Calculated properties

compound & symmetry & theory & magnetic moment [μB per atom] \\
\hline
VAl & #65 & DFT (r2SCAN) & 0.00 \\
Ge$_3$Sb$_2$Se$_3$ & #221 & r²SCAN+D4 & 0.00 \\
LaHfO & P3 & DFT (r2SCAN) & 0.00 \\
Ti2IrO6 & P21/c & r²SCAN+U & 0.00 \\
SrAlO2F & Pna21 & DFT (r2SCAN) & 0.00 \\
MnCrOF2 & P-1 & r²SCAN+U & 0.00 \\
SrCo2GeO6 & P63/m & r²SCAN+U & 0.00 \\
CsTiF$_5$ & #62 & r²SCAN+rVV10 & 0.00 \\